Computed values

Task: estimate the ωB97X-D3(BJ) result for the transition state of the gas-phase protolysis Pt(CH2CHCH2)2 + N2H4 → Pt(CH2CHCH2)(NH2NH) + CH3CHCH2 (singlet path).
Answer: distance between the H and C atoms of the bond being made 1.30 Å and BO_Mayer(H–C) of the forming bond 0.63

Q: What does ωB97X-D3(BJ) give for the transition state of the gas-phase protolysis Ru(EtCp)(dmpd) + N2H4 → Ru(NH2NH)(EtCp) + Hdmpd (singlet path; Hdmpd: 2,4-dimethyl-1,3-pentadiene, dmpd: 2,4-dimethylpentadienyl)?
A: The distance between the H and C atoms of the bond being made is 1.29 Å and the BO_Mayer(H–C) of the forming bond is 0.67.

Q: What does ωB97X-D3(BJ) give for the first-order saddle point on the gas-phase addition pathway from WO2Cl2 + HCHO to W(HCOO)(OH)Cl2 (singlet channel, step 1 out of 2)?
A: The d(H–C) for the bond broken by the reaction is 1.10 Å, the Mayer bond order of the H–C bond broken in the reaction is 0.93, the hydrogen–oxygen distance for the bond that the reaction forms is 2.31 Å, the Mayer bond order (MBO) of the H–O bond created during the reaction is 0.00, the carbon–oxygen distance for the bond that the reaction forms is 3.12 Å and the Mayer bond order (MBO) of the C–O bond created during the reaction is 0.00.

Q: What does ωB97X-D3(BJ) give for the product complex of the gas-phase protolysis RhCp(CO)2 + HCl → RhCl(CO)2 + CpH (singlet)?
A: The hydrogen–carbon distance for the bond that the reaction forms is 1.10 Å and the Mayer bond order (MBO) of the H–C bond created during the reaction is 0.92.

Q: What does ωB97X-D3(BJ) give for the reactant complex of the gas-phase protolysis Nb(CH3)3Cl2 + HCl → Nb(CH3)2Cl3 + CH4 (singlet)?
A: The hydrogen–carbon distance for the bond that the reaction forms is 3.32 Å and the Mayer bond order (MBO) of the H–C bond created during the reaction is 0.00.

Q: What does ωB97X-D3(BJ) give for the transition state of the gas-phase protolysis Ru(C2H5)Cp(CO)2 + N2H4 → Ru(NH2NH)Cp(CO)2 + C2H6 (singlet path)?
A: The distance between the H and C atoms of the bond being made is 1.44 Å and the BO_Mayer(H–C) of the forming bond is 0.43.

Q: What does ωB97X-D3(BJ) give for the transition state of the gas-phase protolysis Ru(dmpd)2 + HCl → Ru(dmpd)Cl + Hdmpd (singlet path, step 2 of 2; Hdmpd: 2,4-dimethyl-1,3-pentadiene, dmpd: 2,4-dimethylpentadienyl)?
A: The hydrogen–carbon distance for the bond that the reaction forms is 1.13 Å and the Mayer bond order (MBO) of the H–C bond created during the reaction is 0.83.

Q: What does ωB97X-D3(BJ) give for the TS of the protolysis AlH(CH3)2(g) + HI(g) → AlH(CH3)I(g) + CH4(g) (on the singlet potential energy surface)?
A: The distance between the H and C atoms of the bond being made is 1.74 Å and the BO_Mayer(H–C) of the forming bond is 0.16.